Computed values

tetragonal VMn2 (space group I4/mmm); DFT (r2SCAN); average volume per atom: 11.3 Å3/atom
orthorhombic Cs2Cu2SSe (space group Amm2); DFT (r2SCAN); average volume per atom: 35.3 Å3/atom